Simulation summary

Calculations on Li2PdIn intermetallic (space group F-43m) (+2.25% uniaxial strain along [111], other dimensions held) with DFT-PBEsol yield a DOS within ~0.2 eV of E_F of 0.374 states/eV per atom, a mean magnitude of the group velocity on the Fermi surface of 8.773 10⁵ m/s, an E_strain of 2.557 meV/atom and a σ (uniaxial, tension positive) of 2.567 GPa.

With DFT (LDA), we obtain for AuCu2 intermetallic (space group P-3m1) (-3% uniaxial strain along [0001]) a unit-cell parameter a of 2.748 Å, a c-axis length of 6.017 Å, a crystal density of 13.67 g/cm^3, a mean nearest-neighbor separation of 2.485 Å, a minimum distance from Cu to its nearest neighbors of 2.410 Å and a maximum distance from Cu to its first-shell neighbors of 2.748 Å.

With PBE0@PBE, we obtain for aluminum tantalate (space group P-4m2) (at 4.5 GPa) a calculated direct band gap of 5.740 eV.

With DFT-PBEsol, we obtain for CoPt2NiSi4 (space group Pm) (+2% uniaxial strain along [001]) an atomic volume of 13.3 Å³/atom.

Calculations on strontium lead titanium oxide (SrPbTi2O6) (space group P4mm) with SCAN (remark: doubtful: it includes the strain energy of another functional's geometry) yield an E_form of -3.05 eV atom⁻¹.

With MACE-MPA-0 (machine-learned potential), we obtain for Mg2SiGeN4 (space group Pc) (-0.75% biaxial strain in the (010) plane) an atomic volume of 11.4 Å³/atom.

With PBE0@PBE, we obtain for magnesium zinc tungsten oxide (MgZnW2O8) (space group P2) (+2% biaxial strain in the (001) plane) a calculated band gap E_g of 5.53 eV.

With PBE+D3(BJ), we obtain for tetragonal silicon disulfide a static dielectric constant of 7.9.

Calculations on Mn5S4Se (space group Cm) with MACE-MPA-0 (machine-learned potential) yield an atomic volume of 23.5 Å³/atom.

Calculations on CaZrO3 (space group Cm) (-2.4% biaxial strain in the (010) plane) with DFT-r2SCAN yield an average electron effective mass of 1.29 mₑ.

With AM05, we obtain for titanium bismuth scandium oxide (TiBiSc2O6) (space group R32) (remark: doubtful: it includes the strain energy of another functional's geometry) an E_form of -2.56 eV atom⁻¹.

With DFT-r2SCAN, we obtain for strontium scandium cobalt oxide (Sr2Sc2CoO6) (space group Cmce) a max. atomic spin moment m_s of 2.410 Bohr magnetons.

Calculations on L12 Au3Cu with DFT-PBEsol (remark: doubtful) yield a DOS within ~0.2 eV of E_F of 0.264 states/eV per atom.

Calculations on ordered Si0.5Ge0.5 (space group P3m1) (+1.6% biaxial strain in the (0001) plane) with DFT-PBEsol yield an E_strain of 6.517 meV/atom and an avg. in-plane stress (+ = tension) of 2.990 GPa.

Calculations on In3AlP2As2 (space group Cm) (on the lattice of Ga3AlP2As2) with LDA+SOC yield a calculated direct band gap of 1.316 eV.

Calculations on zirconium titanium palladium silicide (ZrTi2PdSi4) (space group Pmmm) with LDA (VWN) yield a DOS within ~0.2 eV of E_F of 0.641 states/eV per atom.

With PET-OMat-S (machine-learned potential), we obtain for FePtNi6 intermetallic (space group Cmcm) (+1.5% biaxial strain in the (010) plane) an atomic volume of 11.8 Å³/atom.

With DFT-r2SCAN, we obtain for K3TaO8 (space group I-42m) (+1.6% biaxial strain in the (001) plane, other dimensions held) a calculated direct band gap of 3.937 eV.

With LDA (VWN), we obtain for tantalum niobium nitride (Ta4Nb2N3) (space group C2/m) a DOS within ~0.2 eV of E_F of 0.367 states/eV per atom.

Calculations on sodium palladium nickel germanide (Na2Pd3Ni3Ge4) (space group P6/mmm) (+0.5% uniaxial strain along [0001]) with DFT-PBE yield a calculated band gap E_g of 0.00 eV.

With DFT-PBEsol, we obtain for a sheet of gallium telluride a lowest zone-centre optic mode frequency (negative when imaginary) of 43.47 cm^-1.

With MACE-MPA-0 (machine-learned potential), we obtain for In2GaBN4 (space group P3m1) an E_form of 0.04 eV atom⁻¹.

Calculations on LaPtInSi2 (space group Pmm2) (+2% uniaxial strain along [100], other dimensions held) with DFT-PBE yield a calculated band gap E_g of 0.00 eV.

Calculations on Zr2NbCN2 (space group Cm) (Cm order with 44% unlike pairs) with DFT (LDA) (remark: doubtful: the average over energy may be far from the value at the Fermi level itself, and can even change the other way) yield a DOS within ~0.4 eV of E_F of 0.468 states/eV per atom.

With rVV10, we obtain for PbGeO2 (space group P4/nmm) an average electron effective mass of 0.36 mₑ.

Calculations on lithium tantalum niobium oxide (Li2TaNbO6) (space group P4/m) (at 5 GPa) with MS2 yield an average electron effective mass of 0.47 mₑ.

Calculations on chromium(III) chloride (space group R-3) (on the lattice of CrBr3) with DFT (LDA) yield a max. atomic spin moment m_s of 3.226 Bohr magnetons. Experiment gives unstrained CrCl3 (P3112) an ordered moment of 2.82 μB (for Cr, 4.2 K).

Calculations on CoZnSn8 intermetallic (space group C222) with DFT-PBEsol yield a DOS within ~0.2 eV of E_F of 0.478 states/eV per atom.

Calculations on Ti3AlC (space group Pm-3m) with DFT (LDA) yield an E_form of -0.67 eV atom⁻¹.

Calculations on hafnium molybdenum nitride (HfMoN2) (space group P-6m2) with DFT (LDA) yield a DOS within ~0.2 eV of E_F of 0.621 states/eV per atom and a mean magnitude of the group velocity on the Fermi surface of 2.869 10⁵ m/s.

With DFT (LDA), we obtain for NbMo intermetallic (space group Pm-3m) a DOS within ~0.2 eV of E_F of 0.581 states/eV per atom, a mean magnitude of the group velocity on the Fermi surface of 8.597 10⁵ m/s, a direction-averaged ω_p of 8.569 eV and a (ρλ)_avg over directions of 6.173 10⁻¹⁶ Ω m².

With DFT-PBEsol, we obtain for tungsten molybdenum silicide (W2MoSi6) (space group C222) (+1% biaxial strain in the (001) plane) an E_strain of 3.538 meV/atom and an avg. in-plane stress (+ = tension) of 4.177 GPa.